1. CdZn7Te8 [P3m1]: MACE-MPA-0 (machine-learned potential) volume 30.7 Å³ per atom
2. HgPb6STe6 [R3m, no. 160]: GFN1-xTB (tight binding) volume 28.5 Å³ per atom
3. GaZr3C [Pm-3m, no. 221]: r2SCAN volume 18.2 Å³ per atom
4. In4Se5S3 [Cm, no. 8], Cm chemical order, 44% hetero-pairs: MACE-MPA-0+D3(BJ) (machine-learned potential) volume 24.6 Å³ per atom
5. Sr3C [Cmme, no. 67]: rev-vdW-DF2 volume 36.9 Å³ per atom
6. SrCs2ClI3 [Immm, no. 71]: BEEF-vdW volume 53.5 Å³ per atom
7. PtLaGe2Si [I4mm, no. 107]: r2SCAN+SOC volume 19.6 Å³ per atom
8. Ge3Si3C2 [Pmm2, no. 25], uniaxial strain ∥ [001]: -3.6%: GFN1-xTB (tight binding) volume 16.9 Å³ per atom